DFT results

compound, space group, theory, E(VB) − E(VB−1) [eV]
double perovskite Sr₂LuTaO₆, -, r²SCAN, 0.00
monoclinic Ca₂AgScSe₄, #10, r²SCAN, 0.27
orthorhombic NaMg₂(SeO₃)₂(OH), #62, r²SCAN, 0.00
Ge2As2O7, P-1, r²SCAN, 0.00
cubic Fr₂TlScCl₆, #225, r2SCAN+rVV10, 0.95
monoclinic Ba₂Cu₂Te₂S, #12, r2SCAN+rVV10, 0.01
orthorhombic BaY₂GeN₄, #63, r²SCAN, 0.00
LaPdF7, P21/c, r²SCAN, 0.00
hexagonal Na₃Sr₃Bi₂Sb, #189, r2SCAN+rVV10, 0.07
LiSrRhF6, P312, r²SCAN, 0.00
trigonal RbKTeO₃, #150, r²SCAN, 0.00
rhombohedral CaPbLa₂O₆, #146, r²SCAN, 0.08
cubic Ba₄TiP₄, #218, r2SCAN+rVV10, 0.00
PbCeAg2Cl8, P2/m, r2SCAN+rVV10, 0.04
monoclinic bismuth oxyfluoride (BiOF), #14, r²SCAN, 0.00
K2Pt(PO4)2, P-3, r²SCAN, 0.22
TlPbGaF6, P312, r²SCAN, 1.01
monoclinic KLiY₂Cl₈, #10, r2SCAN+rVV10, 0.00
K2LiSnF6, R-3m, r²SCAN, 2.92
cubic Sr₃Y₂Ge₃O₁₂, #230, r²SCAN, 0.00
triclinic C₁₇H₁₆N₂S, #2, r2SCAN+rVV10, 0.06
monoclinic KTaS₅, #14, r²SCAN, 0.00
trigonal Ge₃TeSe₂, #156, r2SCAN+rVV10, 0.49
rhombohedral Cs₆PbCl₈, #148, r2SCAN+rVV10, 0.44